Calculated properties

unmodified copper (111), ordered monolayer of the amine C18H39N (R-NH2 → RNH2*, R = octadecyl), packing density 3.64 molecules/nm², 1 per supercell by r2SCAN+rVV10 on rev-vdW-DF2 geometries (remark: not checked against measurements) => ΔE_rxn per molecule (vs uncoated surface + gas, negative if favourable) -2.28 eV, work function of the bare surface 4.95 eV